DFT results

Compound, Symmetry, Theory, Static εr
ZrSr2GeO6, R-3, r²SCAN, 25